DFT results

With r2SCAN on r2SCAN+rVV10 geometries, we obtain for intact adsorbed WF6 on bare a-InGaZnO4 (surface concentration Γ = 0.86 nm⁻²) (remark: one small patch, and a learned potential made the glass; partly dissociated, with a bond stretched by over 18%; a bond of the surface opens) a change in the vacuum energy level from the adsorbate-free to the adsorbate-covered surface of 0.43 eV.
Calculations on reacted O3 (turned into CH3O3 (with CH3 from the slab, on Si)) on α-cristobalite SiO2(101) with 2.4 OSiMe3 and 2.4 OH per nm² (coverage 0.61 per nm²) with r2SCAN on r2SCAN+rVV10 geometries (remark: one of several forms of this termination; other products may be lower) yield a change in the vacuum energy level from the adsorbate-free to the adsorbate-covered surface of 0.06 eV.
With r2SCAN on r2SCAN+rVV10 geometries, we obtain for reacted NF3 (split into N (on Si) and 3 × F (on Si)) on bare Si(100), with buckled dimers (p(2×2)) (coverage 0.85 per nm²) (remark: other products may be lower) a change in the vacuum energy level from the adsorbate-free to the adsorbate-covered surface of 0.36 eV.
Calculations on intact adsorbed Si2Cl6 on amorphous Si3N4 with 4.3 NH2 and 4.3 NH per nm² (coverage 0.86 per nm²) with r2SCAN on r2SCAN+rVV10 geometries (remark: one small patch, and a learned potential made the glass; the surface is metastable, as it has a lower form) yield a change in the vacuum energy level from the adsorbate-free to the adsorbate-covered surface of 1.60 eV.
With r2SCAN on r2SCAN+rVV10 geometries, we obtain for reacted SiH2Cl2 (split into ClH2Si (on Ga and N) and Cl (on Ga)) on bare (10-10) face of GaN (surface concentration Γ = 1.01 nm⁻²) (remark: other products may be lower) a change in the vacuum energy level from the adsorbate-free to the adsorbate-covered surface of 0.16 eV.
Calculations on reacted F2 (split into 2 × F (on Mg)) on bare (100) face of MgO (surface concentration Γ = 0.71 nm⁻²) with r2SCAN on r2SCAN+rVV10 geometries (remark: other products may be lower) yield a change in the vacuum energy level from the adsorbate-free to the adsorbate-covered surface of 0.55 eV.
Calculations on the adsorbed product of the step O-H* + SiMe3(NMe2) → O-SiMe3* + HNMe2 on amorphous HfO2 with 6.7 OH per nm² (coverage 0.84 per nm²) with r2SCAN on r2SCAN+rVV10 geometries (remark: one small patch, and a learned potential made the glass; the product may have lower forms) yield a change in the vacuum energy level from the adsorbate-free to the adsorbate-covered surface of 0.02 eV.
With r2SCAN on r2SCAN+rVV10 geometries, we obtain for reacted O3 (split into O (on Ge) and O2 (on Ge)) on Ge(100)-p(2×2) (clean, buckled dimers) (surface concentration Γ = 0.78 nm⁻²) (remark: other products may be lower) a change in the vacuum energy level from the adsorbate-free to the adsorbate-covered surface of 0.33 eV.
With r2SCAN on r2SCAN+rVV10 geometries, we obtain for reacted acetylacetone (enol) (split into C5H7O2 (on Zn) and H (on O)) on hydroxylated w-ZnO(0001) with a bridging OH coverage of 5.6 nm⁻² (surface concentration Γ = 0.92 nm⁻²) (remark: the slab has an unscreened polarization field; other products may be lower) a change in the vacuum energy level from the adsorbate-free to the adsorbate-covered surface of 0.31 eV.
Calculations on intact adsorbed AlMe3 on bare AlN(10-10) (coverage 1.08 per nm²) with r2SCAN on r2SCAN+rVV10 geometries (remark: at best metastable, as a reacted form is lower) yield a change in the vacuum energy level from the adsorbate-free to the adsorbate-covered surface of 0.20 eV.
Calculations on intact adsorbed GaF3 on hydroxylated α-Al2O3(0001), with 15.3 bridging OH per nm² (coverage 0.73 per nm²) with r2SCAN on r2SCAN+rVV10 geometries yield a change in the vacuum energy level from the adsorbate-free to the adsorbate-covered surface of 1.01 eV.
Calculations on intact adsorbed HfBr4 on OH-covered 4H-SiC (0001) face (one OH per topmost silicon atom) (surface concentration Γ = 1.02 nm⁻²) with r2SCAN on r2SCAN+rVV10 geometries (remark: an idealized termination) yield a change in the vacuum energy level from the adsorbate-free to the adsorbate-covered surface of 1.97 eV.
With r2SCAN on r2SCAN+rVV10 geometries, we obtain for the adsorbed product of the step SiMe3(NMe2) → SiMe3* + NMe2* on clean m-ZrO2(-111) (surface concentration Γ = 0.75 nm⁻²) (remark: the product may have lower forms) a change in the vacuum energy level from the adsorbate-free to the adsorbate-covered surface of -0.58 eV.
Calculations on reacted acetylacetone (enol) (inserted into a surface Ge-Si bond) on Si0.5Ge0.5(100), with OH on each dimer's Si and H on its Ge, on alternate sides of the row (coverage 0.82 per nm²) with r2SCAN on r2SCAN+rVV10 geometries (remark: one random arrangement of the alloy; other products may be lower) yield a change in the vacuum energy level from the adsorbate-free to the adsorbate-covered surface of -0.01 eV.
With r2SCAN on r2SCAN+rVV10 geometries, we obtain for reacted SiH2Cl2 (split into ClH2Si (on As) and Cl (on Ga)) on bare (110) face of GaAs (surface concentration Γ = 0.74 nm⁻²) (remark: other products may be lower) a change in the vacuum energy level from the adsorbate-free to the adsorbate-covered surface of 0.13 eV.